Calculated properties

Calculations on a thin (0001)-oriented layer of Mg4PdAu2 (around 15 Å in thickness, indices relative to the ordered structure's axes) with rev-vdW-DF2 yield an electron work function of 3.7 eV.
With HSE06, we obtain for TaNbVW (1 1 0) (F-43m, cubic) (11.2 Å thick) an electron work function of 4.8 eV.
With r2SCAN, we obtain for Ba3Ag2Zn4 (0 0 1) (C2/m, monoclinic) (8.9 Å thick) an electron work function of 2.7 eV.
With r2SCAN, we obtain for the (110) surface of WSb2S (C2/m) (9.4 Å film) an electron work function of 4.5 eV.
With r2SCAN, we obtain for a (11-20) film of RbPdF6 (about 8 Å thick (on the ordered crystal's own axes)) an electron work function of 9.2 eV.
With r2SCAN, we obtain for NiS2 (1 0 0) (Pnnm, orthorhombic) (4.5 Å thick) an electron work function of 5.0 eV.
With BEEF-vdW, we obtain for YbPdPb (10-10) (P-62m, hexagonal) (13.5 Å thick) an electron work function of 3.5 eV.
Calculations on the (110) surface of TiIrCuAl (F-43m) (6.4 Å film) with r2SCAN yield an electron work function of 4.4 eV.